First-principles data

Crystal  Symmetry  System  Method  Remark  Result  experiment
amorphous Al2O3 with 7.2 OH per nm²  -  N atom (bonded to 2 H and N; donating an H bond to O) of intact adsorbed N2H4, coverage 0.90 per nm²  PBEsol ΔSCF on r²SCAN+rVV10 geometries  one small patch, and a learned potential made the glass; the surface is metastable, as it has a lower form  core-level N 1s binding energy (from the vacuum level of the adsorbate-free surface, calibrated to one measured line) 406.18 eV  -
Si₂N₂O  Cmc2₁  zinc-for-silicon substitution, charge -1, spin 1/2, about C1 symmetry, nucleus: Si with 1 O at 1.62 Å and 3 N at 1.71 to 1.73 Å, 1.73 Å from the atom with the most spin, the lower in isotropic coupling's size of 2 such  HSE06  the isotropic part lacks core polarization  principal ²⁹Si hyperfine value (smallest in size) 27.2 MHz; principal ²⁹Si hyperfine value (middle in size) 27.7 MHz; principal ²⁹Si hyperfine value (largest in size) 28.4 MHz  -
gas-phase reaction Hf(N(CH3)2)4 → Hf(CH3NCH2)(N(CH3)2)2 + HN(CH3)2  -  -  PBE0-D3(BJ)  the same calculation in ωB97M-V missed its lab check on main-group barriers; the saddle lies below the separated products  activation enthalpy at 298 K (one step) 145.0 kJ/mol; activation entropy at 298 K and 1 bar (one step) -16 J/(mol K)  -
P42/nmc-phase Hf₀.₅Zr₀.₅O₂ whose cation sites are 6.25% B and whose O sites are 1.56% vacant, the vacancies compensating the dopant  -  unstressed, disorder represented by a single Hf₁₅Zr₁₅B₂O₆₃ quasirandom cell  r²SCAN+rVV10  the tetragonal cell is distorted, and is tetragonal only on average  density 7.924 g/cm³; effective polar phonon frequency 276 cm-1  -
amorphous InGaZnO₄ (a-InGaZnO₄)  -  Zn atom (bonded to 4 O; 3.93 Å from the defect) at interstitial H (charge -1; as H on metal; nearest metals Ga at 1.6 Å, Zn at 2.9 Å, Ga at 3.2 Å, In at 3.2 Å and Ga at 3.3 Å)  LAK on r²SCAN geometries  such values missed their lab check; a learned potential made the glass; usually not the lowest form at this charge  quadrupole coupling C_Q of ⁶⁷Zn 16.3 MHz  -
In-Ga-Zn oxide (amorphous, 1:1:2 metal atomic ratio)  -  O atom (bonded to 1 In, 1 Ga and 1 Zn; 2.61 Å from the defect) at interstitial H (charge -1; as a hydroxyl; nearest metals Ga at 2.4 Å, In at 2.6 Å, Zn at 2.9 Å, Ga at 3.1 Å and Ga at 3.3 Å)  HSE06 on r²SCAN geometries  such values missed their lab check; a learned potential made the glass; metals trap two of the electrons, and in HSE06 such forms are almost never as stable as charge +1; includes a lasting rearrangement of the glass; the sign means little, as η is near 1  quadrupole coupling C_Q of ¹⁷O 4.84 MHz  -
elementary step SiH₃Br* + * → SiH₂Br* + H* on NbSi₂(101̄2) with Si termination  -  -  harmonic transition-state theory on optB88-vdW//rev-vdW-DF2  the same calculation in rev-vdW-DF2 missed its lab check on barriers; it probably has a faster way to split  log10 of the backward rate constant in s⁻¹ (300 °C, per site at unit coverages) 8.9; log10 of the reaction probability per collision from the gas (300 °C) 0.0  -
second intermediate in the cleavage of the Si–O bond of the SiO₂ cluster model Si(OSiH₃)₂Cl-OSiH₃ by HF₂⁻ in aqueous solution  -  3 further explicit waters, etchant at 1 mol/L, associative path; at this point: adduct  B3LYP-D4/C-PCM  -  Si-O distance (bond to the leaving group) 1.854 Å; Si-F distance (new bond) 1.625 Å; angle between the new bond and the bond to the leaving group 88 degrees  -
gas-phase reaction PtMe2(cod) → PtMe(cod) + Me  -  cod: 1,5-cyclooctadiene  ωB97M-V//PBE0-D3(BJ)  not checked against measurements  bond dissociation enthalpy at 298 K 298.7 kJ/mol; Gibbs energy of reaction at 298 K and 1 bar 246 kJ/mol; Gibbs energy of reaction at 500 K and 1 bar 209 kJ/mol; Gibbs energy of reaction at 700 K and 1 bar 174 kJ/mol  -
gaseous SeCl(NEt2)  -  -  PBE0-D3(BJ)  -  dipole moment 2.91 D; HOMO energy -6.48 eV; computed HOMO-LUMO gap 4.79 eV; zero-point energy 369.0 kJ/mol; standard entropy at 298 K 410 J/(mol K); harmonic wavenumber of the strongest infrared band 349 cm-1  -
aqueous [Au(C₂H₄NO₂)(H₂O)] complex  -  linear, singlet, ligand bound by 1 amine N; ligand, in any protonation state: glycinate  B3LYP-D4/C-PCM with no outer waters  -  bond length from Au to the ligand's amine N 2.045 Å; bond length from Au to water 2.096 Å  -
amorphous oxide of In and Zn in the atomic ratio 1:2  -  O atom (bonded to 1 In and 3 Zn; 3.52 Å from the defect) at interstitial H (charge -1; as a hydroxyl; nearest metals Zn at 2.5 Å, Zn at 2.5 Å, Zn at 2.7 Å, In at 2.9 Å and Zn at 3.1 Å)  HSE06 on r²SCAN geometries  such values missed their lab check; a learned potential made the glass; it may ionize in a larger cell; metals trap two of the electrons, and in HSE06 such forms are almost never as stable as charge +1; includes a lasting rearrangement of the glass  quadrupole coupling C_Q of ¹⁷O -1.10 MHz  -
interstitial H near the interface of amorphous Hf0.5Zr0.5O2 on amorphous SiO2  -  0.1 Å into the amorphous Hf0.5Zr0.5O2 from interface 1, bonded to 1 O at charge +1, bonded to 1 Hf at charge -1  HSE06  one site in one model; this method missed its lab check  isotropic H-1 hyperfine coupling of the atom with the most spin (charge state 0) 1451.8 MHz  -
(0001) face of beta-Si₃N₄ bearing 6.0 NH₂ and 6.0 NH species per square nanometre  -  Ru atom (in C5H5Ru; bonded to 5 C, and to 2 N of the surface) of the adsorbed product of the step N-H* + RuCp2 → N-Ru(C5H5)* + CpH, adsorbed at an areal density of 0.67/nm²  r²SCAN ΔSCF on r²SCAN+rVV10 geometries  its lab check passed, but had no case like this; its calibration, in a metal, may not carry over; the product may have lower forms; less sure for a transition metal in a compound  core-level Ru 3d5/2 binding energy (from the vacuum level of the adsorbate-free surface, calibrated to one measured line) 284.35 eV  -
AlP  F-43m  In on Al's site at the intrinsic stacking fault on (111), charge 0, relative to its site in the bulk  HSE06 on r²SCAN geometries (VASP)  not checked against measurements  site energy (0.4 Å from the fault's middle towards the cation face, in hexagonal stacking) -0.013 eV; site energy (2.8 Å from the fault's middle towards the anion face, in hexagonal stacking) -0.017 eV  -
Mo  Im3̄m  (833) face, stepped surface with (211) terraces, unreconstructed  PBEsol  not checked against measurements  work function 4.05 eV  Mo (Im-3m): work function 4.6 eV (approximate value)